DFT results

[optB88-vdW//r2SCAN+rVV10] model SiOCH: methylated a-SiO2, 2.8 Si-CH3 nm⁻², 1.4 OH nm⁻², MoCl5 adsorbed on a full inhibitor layer of acetic acid (bound by AcOH + OH* → C2H3O2* + H2O; 0.7 per nm²), supercell area of 1.45 nm² (remark: not checked against measurements; one patch of a glass that a learned potential made; the slab may have a lower form): adsorption energy of the intact molecule, negative when bound = -0.65 eV
[optB88-vdW//r2SCAN+rVV10] bare molybdenum(110), tricarbonyl(cycloheptatriene)molybdenum adsorbed on a full inhibitor layer of trimethoxy(propyl)silane (bound by Si(nPr)(OMe)3 → SiC5H13O2* + CH2O* + ½ H2; 2.0 per nm²), supercell area of 1.54 nm² (remark: not checked against measurements; it binds more strongly between the inhibitors): adsorption energy of the intact molecule, negative when bound = -0.94 eV
[r2SCAN+rVV10] amorphous Al2O3 with 7.2 OH per nm², H2O adsorbed on a full inhibitor layer of (dimethylamino)trimethylsilane (bound by SiMe3(NMe2) + H* → SiC3H9* + C2H7N; 2.7 per nm²), 1.11 nm² cell (remark: this method missed its lab check on layers' densities and losses; one patch of a glass that a learned potential made; the slab has a lower form): adsorption energy of the intact molecule, negative when bound = -0.91 eV
[optB88-vdW//r2SCAN+rVV10] clean TiN(100) surface, bis(ethylcyclopentadienyl)ruthenium adsorbed on a full inhibitor layer of dichlorodimethylsilane (bound by SiMe2Cl2 → SiC2H6Cl* + Cl*; 1.7 per nm²), less one molecule per cell,, supercell area of 1.78 nm² (remark: not checked against measurements): adsorption energy of the intact molecule, negative when bound = -1.50 eV
[optB88-vdW//r2SCAN+rVV10] amorphous Si3N4 with 4.3 NH2 and 4.3 NH per nm², dichlorobis(cyclopentadienyl)hafnium adsorbed, 1.16 nm² cell (remark: not checked against measurements; one patch of a glass that a learned potential made; the reference surface relaxed to a lower form; the slab has a lower form): adsorption energy of the intact molecule, negative when bound = -1.08 eV
[HSE06-D3(BJ)//r2SCAN+rVV10] amorphous Ta2O5 with 4.7 OH per nm², HfCl4 adsorbed, 1.27 nm² cell (remark: not checked against measurements; one patch of a glass that a learned potential made; the slab has a lower form): adsorption energy of the intact molecule, negative when bound = -2.33 eV
[r2SCAN+rVV10] bare ruthenium(0001), tricarbonyl(2,3-dimethylbutadiene)ruthenium adsorbed on a full inhibitor layer of acetylacetone (enol) (bound by Hacac → C5H7O2* + ½ H2; 2.5 per nm²), supercell area of 1.57 nm² (remark: not checked against measurements; it binds more strongly between the inhibitors): adsorption energy of the intact molecule, negative when bound = -0.79 eV
[optB88-vdW//r2SCAN+rVV10] bare copper(111), dichlorobis(cyclopentadienyl)hafnium adsorbed on a full inhibitor layer of acetic acid (bound by AcOH → C2H3O2* + ½ H2; 6.7 per nm²), supercell area of 1.48 nm² (remark: not checked against measurements): adsorption energy of the intact molecule, negative when bound = -0.56 eV
[r2SCAN+rVV10] Cu2O(100) slab with 5.6 bridge-bonded OH per nm² (native Cu oxide model), tetrakis(dimethylamido)hafnium adsorbed on a full inhibitor layer of butylphosphonic acid (bound by BuPO3H2 + OH* → PC4H10O3* + H2O; 5.6 per nm²), supercell area of 1.43 nm² (remark: not checked against measurements): adsorption energy of the intact molecule, negative when bound = -0.56 eV
[r2SCAN+rVV10] a-HfO2 with a surface OH coverage of 6.7 per nm², dimethylbis(methylcyclopentadienyl)hafnium adsorbed on a full inhibitor layer of acetic acid (bound by AcOH + OH* → C2H3O2* + H2O; 6.7 per nm²), supercell area of 1.19 nm² (remark: not checked against measurements; one patch of a glass that a learned potential made): adsorption energy of the intact molecule, negative when bound = -0.84 eV
[RPBE//r2SCAN+rVV10] bare W(110), H2O adsorbed on a full inhibitor layer of trimethoxy(propyl)silane (bound by Si(nPr)(OMe)3 → SiC5H13O2* + CH2O* + ½ H2; 2.0 per nm²), 1.48 nm² cell (remark: r2SCAN+rVV10 missed its lab check on layers' densities and losses; the reference surface relaxed to a lower form): adsorption energy of the intact molecule, negative when bound = 0.23 eV
[optB88-vdW//r2SCAN+rVV10] model native oxide of W: a-WO3, 4.1 OH nm⁻², bis(ethylcyclopentadienyl)ruthenium adsorbed on a full inhibitor layer of bis(dimethylamino)dimethylsilane (bound by SiMe2(NMe2)2 + 2 H* → SiC4H13N* + C2H7N; 2.0 per nm²), supercell area of 1.46 nm² (remark: not checked against measurements; one patch of a glass that a learned potential made): adsorption energy of the intact molecule, negative when bound = -1.04 eV
[HSE06-D3(BJ)//r2SCAN+rVV10] a-InGaZnO4 with a surface OH coverage of 6.9 per nm², MoO2Cl2 adsorbed, supercell area of 1.16 nm² (remark: not checked against measurements; one patch of a glass that a learned potential made; the adsorbed molecule has a nearly broken bond; the slab has a lower form): adsorption energy of the intact molecule, negative when bound = -2.06 eV
[r2SCAN+rVV10] hydroxylated monoclinic ZrO2(-111), with 4.5 bridging OH per nm², carrying the product of O-H* + RuO4 → O-RuO3(OH)*, H2 adsorbed, supercell area of 1.33 nm² (remark: not checked against measurements): adsorption energy of the intact molecule, negative when bound = -0.10 eV
[r2SCAN+rVV10] amorphous Si2N2O (1.7 NH2/nm², 3.4 OH/nm², 3.4 NH/nm²), PCl3 adsorbed, supercell area of 1.18 nm² (remark: not checked against measurements; one patch of a glass that a learned potential made; the slab has a lower form): adsorption energy of the intact molecule, negative when bound = -0.54 eV